r2SCAN with HSE06 band edges predicts that the AuGa2/SiGe(001) metal-semiconductor junction (remark: this method failed its lab check) has an electron barrier height of 0.80 eV and a hole barrier height of 0.23 eV. r2SCAN with HSE06 band edges predicts that TiCr2 on Si(111) (remark: this method failed its lab check) has an electron barrier height of 0.29 eV and a hole barrier height of 0.83 eV. r2SCAN with HSE06 band edges gives ScCu on InAlAs2(110) (remark: this method failed its lab check) an electron barrier height of 0.29 eV and a hole barrier height of 1.07 eV. r2SCAN with HSE06 band edges predicts that the Ru/InP(110) metal-semiconductor junction (remark: this method failed a lab check: a barrier's change between two contacts on one III–V crystal; this method failed a lab check: a barrier's change between two nitrides or other such compounds on Si or Ge) has an electron barrier height of 0.06 eV and a hole barrier height of 1.28 eV. When Ru on InP is measured, the Schottky barrier for holes is 0.85 eV (in hydrogen). r2SCAN+rVV10 with HSE06 band edges gives Mo(110) deposited on KCl(001) an electron barrier height of 2.23 eV. r2SCAN with hybrid band edges gives a-Zr0.9Be0.1O1.9/GaN (remark: a learned potential made the glass; this method failed a lab check: barrier for electrons) an electron tunneling barrier of 1.45 eV. r2SCAN with hybrid band edges gives a-Ga0.9Ta0.1O1.6/1L-MoSe2 (remark: a learned potential made the glass; this method failed its lab check) an electron tunneling barrier of 0.039 eV and a hole tunneling barrier of 3.161 eV. HSE06 gives titanium substitution for nickel at the NiGe(001)/Ge(001) interface (1.03×10¹⁴ cm⁻²) (remark: the Fermi level reaches a band edge; an idealized interface; the same calculation in r2SCAN failed its lab check) an electron SBH of 0.68 eV and a barrier height for hole injection from the contact of 0.06 eV.